r2SCAN meta-GGA predicts that 193Ir Mössbauer spectroscopy of YIrAl4Ge2 [R-3m, no. 166] has an isomeric shift of iridium referred to Ir metal of 1.40 mm/s.

r2SCAN meta-GGA predicts that Y4SbPS2 [P2/m, no. 10] has a ρλ product along the least favorable axis of 24.6 ×10⁻¹⁶ Ω m².

r2SCAN meta-GGA predicts that CoRhPt2 [P4/mmm] has a dNN(Co–Rh) of 2.70 Å and a nearest-neighbour Pt–Pt distance of 2.70 Å.

r2SCAN meta-GGA predicts that Li3Zn(CO3)(PO4) [P21, no. 4] has a density-of-states mass of conduction electrons of 0.64 m_0, a conduction band effective density of states Nc at room temperature of 1.3e+19 cm^-3, an energy offset of the second conduction band from the first of 0.74 eV, an effective mass of a hole (m*h) of 2.2 m_0, a density-of-states mass md* for holes of 5.7 m_0 and a NV (300 K) of 3.4e+20 cm^-3.